crystal & symmetry & case & functional & result & lab value \\
\hline
Al2PSb & R3m & neutral Sb-on-Al antisite (next to 3 P and 1 Sb), 28-atom cell & HSE06 hybrid DFT & theoretical largest gap near E$_{F}$ 1.233 eV; theoretical electronic gap between occupied and empty levels 1.233 eV & - \\
wurtzite cadmium sulfide & P6$_{3}$mc & - & BLYP & theoretical largest gap near E$_{F}$ 1.312 eV; theoretical electronic gap between occupied and empty levels 1.312 eV & band gap = 2.4 eV (bulk) \\
Cu$_{2}$CoSnS$_{4}$ (copper cobalt tin sulfide) & I$\bar{4}$2m & - & HSE06 hybrid DFT & theoretical largest gap near E$_{F}$ 1.106 eV; theoretical electronic gap between occupied and empty levels 1.106 eV; highest spin magnetic moment among all atomic sites 2.344 Bohr magnetons & - \\
Ge$_{3}$O$_{8}$Ti & C2/m & - & BLYP & theoretical largest gap near E$_{F}$ 1.633 eV; theoretical electronic gap between occupied and empty levels 1.633 eV & - \\
NbO$_{8}$TaY$_{2}$ & P2 & neutral O vacancy (site 4 of 4), supercell of 24 atoms & PBE0 & theoretical largest gap near E$_{F}$ 3.236 eV; theoretical electronic gap between occupied and empty levels 2.569 eV & - \\
C2Si & P3m1 & under -1.2% of biaxial strain in the (0001) plane ({111} on the underlying cubic axes) & DFT (PBE) & theoretical largest gap near E$_{F}$ 1.189 eV; theoretical electronic gap between occupied and empty levels 1.189 eV & - \\
Ge$_{3}$SSe$_{3}$Sn & Pm & substitutional Bi on the Se site (next to 2 Ge and 1 Sn), 1 in every 12 substituted & rVV10 & theoretical largest gap near E$_{F}$ 0.294 eV; theoretical electronic gap between occupied and empty levels 0.000 eV & - \\
GeSi3 & P3m1 & neutral Si-on-Ge antisite (site 3 of 3), 48-atom cell & PBE0@PBE & theoretical largest gap near E$_{F}$ 1.511 eV; theoretical electronic gap between occupied and empty levels 1.511 eV & - \\